Calculated properties

GGA-PBEsol gives a Ru(Co) center in B2 FeCo (on 1 of 16 sublattice sites) a lattice parameter a of 2.813 Å, an average distance from the dopant site to its 8 nearest neighbors of 2.480 Å and a volume change per atom of 1.122 %.

r2SCAN meta-GGA predicts that a Se(N) center (next to 4 W) in trigonal WTaN2 (P3m1) (dopant: Se, 25%) has a lattice parameter a of 3.090 Å, a lattice constant c of 13.45 Å, an average distance from the dopant site to its 4 nearest neighbors of 2.506 Å and a volume change per atom of 12.41 %.

r2SCAN+D3(BJ) predicts that a P(Se) center (site 6 of 6) in monoclinic Mo3WSe6Te2 (Cm) (on 1 of 12 sublattice sites) has a lattice parameter a of 27.04 Å, a lattice constant b of 3.367 Å, a lattice constant c of 5.813 Å, an average distance from the dopant site to its 3 nearest neighbors of 2.395 Å and a volume change per atom of -0.959 %.

r2SCAN meta-GGA gives a Hf(Cd) center in chalcopyrite CdSiAs2 (I-42d) (on 1 of 10 sublattice sites) a lattice parameter a of 5.919 Å, a lattice constant c of 10.97 Å, an average distance from the dopant site to its 4 nearest neighbors of 2.614 Å and a volume change per atom of 0.300 %.

r2SCAN meta-GGA gives S substituting for Te in CuSbTe (P213) (1 in 8) a lattice parameter a of 6.505 Å, an average distance from the dopant site to its 4 nearest neighbors of 2.556 Å and a volume change per atom of -2.001 %.

r2SCAN+D3(BJ) predicts that ZrSnS2Se2 (P-3m1) has a lattice parameter a of 3.727 Å and a lattice constant c of 12.04 Å.

r2SCAN meta-GGA gives tetragonal AlGa6P7 (I-4m2) a lattice parameter a of 3.858 Å and a lattice constant c of 38.13 Å.

r2SCAN meta-GGA gives a F(O) center in a sheet of H2P2ZrO6 (on 1 of 18 sublattice sites) a lattice parameter a of 5.534 Å, a vertical height h between the lowest and highest atoms of 6.104 Å, a mean distance between the dopant and the closest atom of 1.587 Å and an areal strain based on area per atom of 3.132 %.

r2SCAN meta-GGA predicts that a Sn(Sb) center (site 3 of 3) in triclinic Al8As5Sb3 (P1) (on 1 of 6 sublattice sites) has a lattice parameter a of 4.094 Å, a lattice constant b of 9.347 Å, a lattice constant c of 11.01 Å, an average distance from the dopant site to its 4 nearest neighbors of 2.628 Å and a volume change per atom of 0.005 %.

GGA-PBEsol gives a thin film exposing the (11-20) face of ZnBeS2 (≈7-Å-thick layer, film plane {110} in the underlying cubic frame) a lattice parameter a of 6.254 Å, a lattice constant b of 6.281 Å, a nearest-neighbor distance averaged over all atoms of 2.108 Å and a vertical height h between the lowest and highest atoms of 6.021 Å.

r2SCAN meta-GGA predicts that hexagonal AlTi3 (P63/mmc) has a lattice parameter a of 5.753 Å and a lattice constant c of 4.623 Å. Experiment gives it a = 5.78, c = 4.647 Å (α2 (D0_19)).

HSE06 hybrid DFT predicts that a Hf(Nb) center (site 2 of 4) in triclinic Nb4VO12 (P1) (on 1 of 8 sublattice sites) has a lattice parameter a of 5.096 Å, a lattice constant b of 5.522 Å, a lattice constant c of 7.716 Å, an average distance from the dopant site to its 6 nearest neighbors of 2.084 Å and a volume change per atom of 0.623 %.

r2SCAN meta-GGA predicts that orthorhombic AlGa5As4Sb2 (Pmm2) has a lattice parameter a of 4.125 Å, a lattice constant b of 4.127 Å and a lattice constant c of 17.46 Å.

r2SCAN meta-GGA predicts that Al substituting for Zn (site 2 of 3) in Cd3HgZn3Te7 (Cm) (1 in 9) has a lattice parameter a of 14.98 Å, a lattice constant b of 4.521 Å, a lattice constant c of 13.54 Å, an average distance from the dopant site to its 4 nearest neighbors of 2.663 Å and a volume change per atom of 1.046 %.

r2SCAN meta-GGA predicts that orthorhombic MoW4Nb2Ta (Pmmm) has a lattice parameter a of 4.527 Å, a lattice constant b of 4.544 Å and a lattice constant c of 6.415 Å.

r2SCAN meta-GGA predicts that monoclinic Al4As3Sb (Cm) has a lattice parameter a of 13.46 Å, a lattice constant b of 8.188 Å and a lattice constant c of 9.776 Å.

r2SCAN meta-GGA predicts that a Ca(Sr) center in rhombohedral AlPd2Sr (R-3m) (on 1 of 8 sublattice sites) has a lattice parameter a of 4.343 Å, a lattice constant c of 16.09 Å, an average distance from the dopant site to its 14 nearest neighbors of 3.417 Å and a volume change per atom of -1.015 %.

r2SCAN meta-GGA gives a Sc(Nb) center in layered NbLiO2 (on 1 of 8 sublattice sites) a lattice parameter a of 2.923 Å, a lattice constant c of 10.36 Å, an average distance from the dopant site to its 6 nearest neighbors of 2.151 Å and a volume change per atom of 0.892 %.

r2SCAN meta-GGA predicts that triclinic CsPH (P1) has a lattice parameter a of 5.545 Å, a lattice constant b of 6.468 Å and a lattice constant c of 6.609 Å.

r2SCAN meta-GGA predicts that a B(Si) center in tetragonal ZnAg2SiO4 (I-4) (on 1 of 4 sublattice sites) has a lattice parameter a of 4.913 Å, a lattice constant c of 8.292 Å, an average distance from the dopant site to its 4 nearest neighbors of 1.487 Å and a volume change per atom of -3.348 %.

r2SCAN meta-GGA gives In substituting for Si in Au2Si (Fm-3m) (1 in 16) a lattice parameter a of 6.019 Å, an average distance from the dopant site to its 8 nearest neighbors of 2.847 Å and a volume change per atom of 1.538 %.

r2SCAN meta-GGA predicts that Sb substituting for Ni (site 2 of 2) in α-NiMoO4 (C2/m) (1 in 4) has a lattice parameter a of 9.653 Å, a lattice constant b of 9.156 Å, a lattice constant c of 7.825 Å, an average distance from the dopant site to its 6 nearest neighbors of 2.165 Å and a volume change per atom of 5.696 %.

r2SCAN meta-GGA predicts that Cl substituting for O (site 2 of 2) in MgBi2O6 (P42/mnm) (1 in 24) has a lattice parameter a of 4.913 Å, a lattice constant c of 9.900 Å, an average distance from the dopant site to its 3 nearest neighbors of 2.481 Å and a volume change per atom of 4.320 %.

r2SCAN meta-GGA predicts that an In(Mg) center in tetragonal ZnMgSe2 (I-42d) (on 1 of 8 sublattice sites) has a lattice parameter a of 5.859 Å, a lattice constant c of 11.59 Å, an average distance from the dopant site to its 4 nearest neighbors of 2.744 Å and a volume change per atom of 1.814 %.

r2SCAN meta-GGA gives Li substituting for Pd in ZrPdSi (Pnma) (1 in 8) a lattice parameter a of 6.635 Å, a lattice constant b of 3.896 Å, a lattice constant c of 7.626 Å, an average distance from the dopant site to its 12 nearest neighbors of 2.838 Å and a volume change per atom of 0.089 %.

r2SCAN meta-GGA predicts that Cl substituting for N (next to 6 Hf) in Hf4ZrTiN6 (P-1) (1 in 12) has a lattice parameter a of 3.229 Å, a lattice constant b of 5.584 Å, a lattice constant c of 8.526 Å, an average distance from the dopant site to its 6 nearest neighbors of 2.519 Å and a volume change per atom of 4.243 %.

r2SCAN meta-GGA gives an In(Cd) center in trigonal Zn2CdMgS4 (P3m1) (on 1 of 4 sublattice sites) a lattice parameter a of 3.932 Å, a lattice constant c of 13.11 Å, an average distance from the dopant site to its 4 nearest neighbors of 2.585 Å and a volume change per atom of 1.028 %.

GGA-PBEsol predicts that a thin film exposing the (100) face of Sn6Au2Pd (~10 Å thick, indexed on the ordered crystal's axes) has a lattice parameter a of 4.862 Å, a lattice constant b of 9.393 Å, a nearest-neighbor distance averaged over all atoms of 2.746 Å and a vertical height h between the lowest and highest atoms of 9.472 Å.

r2SCAN meta-GGA predicts that a Na(Ag) center in orthorhombic AgBa2O3 (Immm) (on 1 of 5 sublattice sites) has a lattice parameter a of 3.745 Å, a lattice constant b of 4.275 Å, a lattice constant c of 13.62 Å, an average distance from the dopant site to its 4 nearest neighbors of 2.269 Å and a volume change per atom of -0.020 %.

r2SCAN+D3(BJ) gives V substituting for Zr in ZrS3 (P21/m) (1 in 8) a lattice parameter a of 5.101 Å, a lattice constant b of 3.598 Å, a lattice constant c of 8.989 Å, an average distance from the dopant site to its 8 nearest neighbors of 2.510 Å and a volume change per atom of -1.712 %.

r2SCAN meta-GGA predicts that a S(O) center (site 7 of 8) in monoclinic Ti4La3CaO12 (Pm) (on 1 of 24 sublattice sites) has a lattice parameter a of 5.600 Å, a lattice constant b of 7.845 Å, a lattice constant c of 5.649 Å, an average distance from the dopant site to its 2 nearest neighbors of 2.240 Å and a volume change per atom of 3.127 %.

r2SCAN meta-GGA gives Ti2PBi (P63/mmc) a lattice parameter a of 3.677 Å, a lattice constant c of 12.85 Å, a ρ_calc of 7.410 g cm⁻³, a nearest-neighbor distance averaged over all atoms of 2.565 Å and a shortest interatomic distance of 2.451 Å.